{"compound": "As1 O3 Tl1", "space_group": "R-3", "method": "r2SCAN", "Tl s-orbital contribution to the top of the valence band [%]": 51}
{"compound": "CsCl-type thallium bromide", "space_group": "Pm-3m", "method": "r2SCAN+rVV10", "Tl s-orbital contribution to the top of the valence band [%]": 32}